Simulation summary

the study of adsorption in HSE06 (starting from r2SCAN's structures) gives cubic ordered Ga₀.₇₅Al₀.₂₅P(100) surface (P4̄3m) an adsorption energy of CO by HSE06 of -0.08 eV.